Computed values

When H interstitial close to the Si(001)/Si<sub>3</sub>N<sub>4</sub> interface (1.6 Å into the Si from interface 2, bonded to 2 Si at charge +1, bonded to 1 Si at charge -1, Fermi level at the VBM of Si, against H2 molecules) is calculated with r²SCAN (remark: one site in one model; not checked against measurements), the ΔH<sub>f</sub> (q = +1) is 0.17 eV, the ΔH<sub>f</sub> (q = 0) is 1.09 eV and the ΔH<sub>f</sub> (q = -1) is 1.84 eV.
We ran DD-RSH-CAM on Y on Si's site in 4H-SiC (P63mc) (on the 2a site with 4 C neighbours at a mean 1.88 Å) (remark: this method missed its lab check on levels) and found that its emission FWHM at room temperature for electron capture in charge state 0 is 0.47 eV.
When gaseous CF2Br⁺ (singlet, cation of: bromodifluoromethyl radical) is calculated with ωB97X-D3(BJ), the centre-to-ligand C–F distance is 1.252 Å, the C–Br distance is 1.777 Å, the bond angle ∠(Br–C–F) is 122 degrees and the angle subtended at C by two F atoms is 115 degrees.
We ran one-shot HSE06 on r2SCAN+rVV10 orbitals and geometries on a T-phase (P42/nmc) Hf<sub>0.5</sub>Zr<sub>0.5</sub>O<sub>2</sub> (110) film with 6 layers of metal ions and vacuum on both sides (indexed with a = 3.6 Å, b = 3.6 Å, c = 5.2 Å, Hf and Zr on alternating planes, each surface with 1 × (2 F in place of one O) per 26 Å²) (remark: not checked against measurements) and found that its E(parent bulk) − E(monoclinic P21/c bulk) is 125.9 meV per cation.
When Si–O bond cleavage in Si(OH)<sub>3</sub>-OPO(OH)<sub>2</sub> (a cluster model of phosphosilicate glass) by H<sub>3</sub>PO<sub>4</sub> in aqueous solution (associative pathway, 3 additional explicit waters, etchant concentration 1 mol/L) is calculated with PBE0-D3(BJ)/SMD//B3LYP-D4 (remark: this method missed its lab check; the change with temperature is unreliable), the log10 of the Eyring rate constant per bond (s⁻¹) at 80 °C and 1 M etchant is 7.5 and the log10 of the Eyring rate constant per bond (s⁻¹) at 160 °C and 1 M etchant is 7.2.
When a Ga atom (bonded to 4 O; 2.94 Å from the defect) at interstitial H (charge +1; as a hydroxyl; nearest metals Zn at 2.3 Å, Zn at 2.4 Å, In at 2.6 Å, Zn at 2.7 Å and Ga at 2.9 Å) in underdense amorphous InGaZnO<sub>4</sub> of density 4.75 g/cm³ is calculated with r²SCAN (remark: such values missed their lab check; a learned potential made the glass), the ⁷¹Ga NMR quadrupolar coupling parameter C_Q is -18.4 MHz and the electric field gradient asymmetry parameter is 0.72.
When (benzene)(1,3-cyclohexadiene)ruthenium adsorbed on a full inhibitor layer of acetylacetone (enol) (bound by Hacac → C5H7O2* + ½ H2; 2.5 per nm²) on bare Ru(0001) (1.57 nm² cell) is calculated with optB88-vdW//r2SCAN+rVV10 (remark: not checked against measurements), the non-dissociative adsorption energy (negative if bound) is -1.02 eV.
We ran HSE06 on amorphous In-Ga-O (In:Ga = 1:1) containing one interstitial O<sub>2</sub> molecule (adjacent to a void, where the charge 0 state is a triplet O<sub>2</sub> molecule with one O bound to In (2.44 Å) and one bound to no metal) (remark: a learned potential made the glass; not checked against measurements, and a related check on crystals missed; one site in one model) and found that its E<sub>c</sub> − ε(0/-2) is 0.81 eV, its E<sub>c</sub> − ε(0/-1) is 1.12 eV and its E<sub>c</sub> − ε(-1/-2) is 0.51 eV.
When a C dangling bond (backed by three Si) near the interface of SiO2 on the polar faces of 4H-SiC (0.8 Å into the 4H-SiC from interface 2, the C face, (000-1), of 4H-SiC against SiO2, total charge 0, reaction: C• + H2 → C-H + H) is calculated with r²SCAN (remark: one path at one site in one model; the H2 is bound to the site; the released atom ends up bonded, not free; the start is hardly a minimum; only H's modes are counted, with one too many at the saddle; the same calculation in HSE06 missed its lab check), the zero-point vibrational energy (ZPVE) correction to the forward barrier height, with H is -0.066 eV, the zero-point vibrational energy (ZPVE) correction to the forward barrier height, deuterium case is -0.047 eV, the ΔZPE of the reverse barrier with hydrogen is -0.205 eV, the change in reverse barrier height due to zero-point energy, D case is -0.145 eV, the zero-point vibrational energy (ZPVE) correction to the energy of reaction, with H is 0.139 eV and the zero-point energy contribution to ΔE of reaction, with deuterium is 0.098 eV.
We ran ωB97X-D3(BJ) on gaseous SiCl2(CH2CH2CH3)(CH2SiH2CH2SiH2Cl) and found that its molecular dipole moment is 2.35 D.
We ran r2SCAN+rVV10 on an F atom (in F4HOW; bonded to W; one of 4 alike) of the adsorbed product of the step O-WF5* + H2O → O-WF4(OH)* + HF (earlier: WF6 binds at O-H and loses F as HF) on α-cristobalite SiO2(101) with 4.9 single silanols per nm² (coverage 0.61 per nm²) (remark: the product may have lower forms) and found that its fluorine–tungsten bond length is 1.85 Å and its vertical distance above the highest heavy atom of the adsorbate-free surface is 3.5 Å.
We ran r²SCAN on diffusion of the Si self-interstitial in bulk C54 TiSi2 (remark: this method missed its lab check) and found that its migration barrier E<sub>m</sub> is 0.06 eV.
We ran scalar-relativistic Hartree-Fock on the isolated neutral Co–Sb diatomic system (lowest electronic state found, head-on collision, vs. center-of-mass energy) (remark: not checked against measurements) and found that its minimum interatomic separation R<sub>min</sub> in a collision at 3000 eV is 0.4465 Å.
When the aqueous cleavage of the Si-O bond of Si(OSiH3)F2-OSiH3 (a cluster model of SiO2) by NH2O⁻ (3 further explicit waters, etchant at 1 mol/L, associative path) is calculated with PBE0-D3(BJ)/SMD//B3LYP-D4 (remark: this method missed its lab check; the change with temperature is unreliable), the log10 of the Eyring rate constant per bond (s⁻¹) at 80 °C and 1 M etchant is 2.8.
When the reaction SiH2I2(g) → SiH2I* + I* (dissociative adsorption; the two halves go to neighbouring atoms of two dimers in one row) at whichever two nearby dimer atoms give the lowest path (bare Si and bare Si) on clean Si(001)-2x1 (surface supercell of 2.36 nm²) is calculated with r2SCAN+rVV10, the d(Si–Si) at the TS (bond formed) is 3.11 Å, the transition-state interatomic distance of the I–Si bond made in the reaction is 2.73 Å, the TS bond length of the Si–I bond that is cleaved is 2.59 Å and the lower bound on ν‡ (imaginary mode, absolute value) is 103 1/cm.
When an adlayer of NH2 on Al/Co-terminated CoAl(110) (0.91 nm² cell) is calculated with RPBE//rev-vdW-DF2 (remark: not checked against measurements), the mean formation energy per adsorbate at 1.1 per nm², against NH<sub>3</sub>(g) and H<sub>2</sub>(g) is -0.11 eV, the mean formation energy per adsorbate at 4.4 per nm², against NH<sub>3</sub>(g) and H<sub>2</sub>(g) is -0.03 eV, the mean formation energy per adsorbate at 8.8 per nm², against NH<sub>3</sub>(g) and H<sub>2</sub>(g) is 0.05 eV, the mean formation energy per adsorbate at 9.9 per nm², against NH<sub>3</sub>(g) and H<sub>2</sub>(g) is 0.17 eV, the mean formation energy per adsorbate at 11.0 per nm², against NH<sub>3</sub>(g) and H<sub>2</sub>(g) is 0.27 eV and the mean formation energy per adsorbate at 13.2 per nm², against NH<sub>3</sub>(g) and H<sub>2</sub>(g) is 0.57 eV.
We ran rev-vdW-DF2 on Rh(CH<sub>2</sub>CHCH<sub>2</sub>)<sub>2</sub>(CH<sub>2</sub>CHCH)* dissociation into Rh(CH<sub>2</sub>CHCH<sub>2</sub>)<sub>2</sub>* and CH<sub>2</sub>CHCH* on the Al/Rh-terminated RhAl(110) surface (remark: this method missed its lab check) and found that its barrier height from the adsorbed reactant to the transition state is 0.50 eV.
When the gas-phase dissociation MoOCl(OEt)⁺ → MoCl(OEt)⁺ + O is calculated with ωB97M-V//ωB97X-D3(BJ) (remark: not checked against measurements), the ΔE<sub>diss</sub>(0 K) is 5.77 eV.
We ran rev-vdW-DF2 on the reaction CCN* → CN* + C* on Al/Ir-terminated IrAl(110) (remark: this method missed its lab check; the surface itself rearranges) and found that its barrier height from the adsorbed reactant to the transition state is 1.31 eV.
We ran HSE06 on substitutional nitrogen on the oxygen site (N<sub>O</sub>) in monoclinic HfO<sub>2</sub> (minimum-energy configuration at every charge state) (remark: its two charges lie on unlike sites or axes; not checked against measurements) and found that its ε(+2/-1) − E<sub>v</sub> is 1.73 eV, its d(E<sub>T</sub> − E<sub>V</sub>)/dp, +2/-1 level is -2 meV/GPa and its pressure coefficient of the depth of the (+2/-1) charge transition level below the conduction band edge is 2 meV/GPa.
We ran transition-state theory on RPBE//r2SCAN+rVV10 on the etch step *RhF2 + *F → RhF3(g) (the Rh is an adatom, and takes F from the terrace) on Rh(111) + 4.0 F nm⁻² (terrace) (cell area 0.99 nm²) (remark: not checked against measurements; its electronic state is in doubt; r2SCAN+rVV10's magnetism here may be an artefact; the products lie above the transition state) and found that its base-10 logarithm of the rate constant over the barrier, in s⁻¹, at 25 °C is 6.0, its base-10 logarithm of the rate constant over the barrier, in s⁻¹, at 250 °C is 9.0 and its base-10 logarithm of the rate constant over the barrier, in s⁻¹, at 600 °C is 10.6.
When Co(0001) with adsorbed HCOOH and no other surface species or termination layer (molecularly adsorbed at 1.19 per nm²) is calculated with vdW-DF2 (remark: the same calculation in r2SCAN+rVV10 missed its lab check), the energy of adsorption, negative when adsorption is favorable is -0.42 eV.
We ran LDA on ZB GaN containing 12.5% calcium and 12.5% zirconium (cation basis) (fully relaxed, single Ga<sub>36</sub>Ca<sub>6</sub>Zr<sub>6</sub>N<sub>48</sub> SQS) (remark: not checked against measurements; sensitive to the k-mesh or electronic state) and found that its ΔE relative to wurtzite is 35.8 meV per formula unit.
When the ZnCl<sub>2</sub>-loss channel in gas-phase electron ionization of (ZnCl<sub>2</sub>)2 yielding ZnCl<sub>2</sub>⁺ and 2 electrons is calculated with r2SCAN-D4//ωB97X-D3(BJ) (remark: not checked against measurements), the 0 K thermochemical threshold energy is 12.20 eV.
We ran r2SCAN+rVV10 on a neutral In atom on Ga's site in clean GaN(10-10) surface under −3.0% in-plane strain (surface supercell of 1.24 nm²) and found that its Bader charge of the In atom (in the top atomic layer) is 1.48 e, its Bader charge of the In atom (in the second atomic layer) is 1.57 e, its Bader charge of the In atom (in the third atomic layer) is 1.58 e, its Bader charge of the In atom (in the fourth atomic layer) is 1.59 e and its Bader charge of the In atom (in the sixth atomic layer) is 1.59 e.
When a monovacancy on the (111) surface of bcc molybdenum (ideal unreconstructed surface, larger cell, N<sub>sites</sub> = 135) is calculated with r²SCAN (remark: this method missed its lab check on pure metals' adatoms; this ideal face wouldn't be stable in equilibrium; uses lower magnetic states in which it wasn't relaxed), the E<sub>m</sub> is 1.63 eV.
We ran PBEsol on interstitial O in the coincidence interface between Ta-terminated WC-type TaN(0001) and Si-terminated CoSi<sub>2</sub>(111) (one impurity atom per 0.86 nm², near-coincidence match of 7:12 surface cells, in-plane rotation 10.9°, misfit accommodated by straining TaN -2.2% and -2.2%) (remark: the same calculation in r2SCAN missed its lab check; an idealized interface, with no sites tried inside the TaN; the conductor would break within itself first) and found that its change in ideal work of separation per segregant atom, Rice-Wang thermodynamic model, segregant on the CoSi<sub>2</sub> fracture surface (negative if embrittling) is 0.03 eV.
When a surface Mg atom (bonded to 5 O, and to O of the adsorbate; level with the adsorbate-free surface's top heavy atom; one of 3 alike) beside intact adsorbed W(CO)6 on pristine MgO(100) (coverage = 0.71/nm2) is calculated with r2SCAN+rVV10, the shortest Mg-O bond distance is 2.09 Å, the longest Mg-O bond distance is 2.16 Å and the magnesium–oxygen bond distance to the adsorbate is 2.35 Å.
When the second intermediate in the aqueous cleavage of the Si-N bond of Si(SiH3)(NH2)2-NHSiH3 (a cluster model of silicon-rich nitride) by water (helped by H3PO4) (3 further explicit waters, etchant at 1 mol/L, associative path; at this point: adduct) is calculated with B3LYP-D4/C-PCM, the Si–N(leaving group) distance is 1.728 Å, the new Si–O bond length is 1.658 Å and the angle of the new bond relative to the bond to the leaving group is 121 degrees.
We ran scalar-relativistic PBE0 on the isolated neutral Re–Pt diatomic system (lowest electronic state found, head-on collision, vs. center-of-mass energy) (remark: not checked against measurements) and found that its minimum interatomic separation R<sub>min</sub> in a collision at 1000 eV is 0.772 Å and its minimum interatomic separation R<sub>min</sub> in a collision at 3000 eV is 0.585 Å.
When gaseous Ge(NHMe)4 (name: tetrakis(methylamino)germane) is calculated with ωB97X-D3(BJ), the centre-to-ligand Ge–N distance is 1.829 Å, the minimum bond angle θ(N–Ge–N) is 103 degrees and the max. bond angle N-Ge-N is 121 degrees.
We ran optB88-vdW//r2SCAN+rVV10 on the reaction [C3H9O3Si]* + HfCp(NMe2)3 → NMe2* + [C3H9O3Si]Hf(C5H5)(NMe2)2* (HfCp(NMe2)3 = (cyclopentadienyl)tris(dimethylamido)hafnium) at a full inhibitor layer of trimethoxy(phenyl)silane (bound by SiPh(OMe)3 → SiC9H13O3* + ½ H2; 1.3 per nm²) on pristine W(110) (supercell area of 1.48 nm²) (remark: not checked against measurements) and found that its apparent activation energy relative to the separated reactants is 1.20 eV and its energy barrier with respect to the adsorbed state is 2.61 eV.